Calculated properties

r2SCAN predicts that PdPt4Cu4 (I4/mmm) has a formation energy from the elements of -0.11 eV/atom.
r2SCAN predicts that GaTaO4 (No. 12) has a formation energy from the elements of -2.68 eV/atom.
r2SCAN gives CaTiIr2Ge (No. 119) a formation energy from the elements of -0.75 eV/atom.
r²SCAN+rVV10 predicts that DySc2In3Te6 (No. 12) has a formation energy from the elements of -1.03 eV/atom.
r²SCAN+U gives SrMnPuO6 (No. 163) a formation energy from the elements of -2.54 eV/atom.
r²SCAN+rVV10 predicts that C26H18N6O12 (No. 2) has a formation energy from the elements of -0.18 eV/atom.
r²SCAN+U predicts that Ra2La2NiW2O12 (No. 166) has a formation energy from the elements of -2.87 eV/atom.
r2SCAN predicts that BaPd2Zn2 (No. 139) has a formation energy from the elements of -0.53 eV/atom.
r2SCAN predicts that Ca3CuGa3Ge2 (P-62m) has a formation energy from the elements of -0.54 eV/atom.
r2SCAN predicts that Hf2Fe3Zn (No. 194) has a formation energy from the elements of -0.20 eV/atom.
r2SCAN predicts that Ba2LaPd4Sn3 (No. 115) has a formation energy from the elements of -0.80 eV/atom.
r2SCAN gives VCrB4 (P6/mmm) a formation energy from the elements of -0.56 eV/atom.
r2SCAN predicts that SrLa2Zn9 (R-3m) has a formation energy from the elements of -0.28 eV/atom.
r2SCAN gives TiCrPd6 (No. 123) a formation energy from the elements of -0.41 eV/atom.
r2SCAN predicts that ThV2Al20 (No. 227) has a formation energy from the elements of -0.22 eV/atom.
r²SCAN+rVV10 predicts that CaLa4Te5 (I4/m) has a formation energy from the elements of -1.84 eV/atom.
r2SCAN predicts that FeCo4Pt5 (No. 47) has a formation energy from the elements of -0.18 eV/atom.
r2SCAN predicts that Ta5VW4 (P4/mmm) has a formation energy from the elements of -0.08 eV/atom.
r2SCAN gives LaGa2AlS6 (No. 15) a formation energy from the elements of -1.28 eV/atom.
r²SCAN+U gives RbCuCl3 (C2/c) a formation energy from the elements of -1.37 eV/atom.
r2SCAN predicts that Hf2GaAs3 (P-4m2) has a formation energy from the elements of -0.80 eV/atom.
r2SCAN gives Rb2CdPd3F12 (C2/m) a formation energy from the elements of -1.99 eV/atom.
r2SCAN gives La6Co2In (No. 71) a formation energy from the elements of -0.17 eV/atom.
r²SCAN+U predicts that HgZnNi2F8 (Cmmm) has a formation energy from the elements of -2.17 eV/atom.